DFT results

## ZnMn<sub>3</sub>O<sub>10</sub> (P1)
r2SCAN+U+rVV10 results
elastic constant (C24): 0.0 GPa
elastic constant (C25): 1.4 GPa
elastic constant (C26): 0.4 GPa
elastic constant (C34): -0.2 GPa
elastic constant (C35): 2.0 GPa
elastic constant (C36): -1.4 GPa

## Er<sub>3</sub>Si<sub>5</sub>/Cd<sub>2</sub>SeTe (001) stack
r2SCAN results
interface energy: -0.17 J/m²

## Ra<sub>2</sub>LuAsO<sub>6</sub> (Fm-3m)
HSE06 results
theoretical band gap with spin-orbit coupling: 4.41 eV
theoretical least direct gap with spin-orbit coupling: 4.43 eV

## Mg<sub>2</sub>Pt<sub>2</sub>In (Immm)
r2SCAN results
field gradient Vzz (Pt): -26.6 ×10²¹ V/m²
field gradient's asymmetry (Pt): 0.95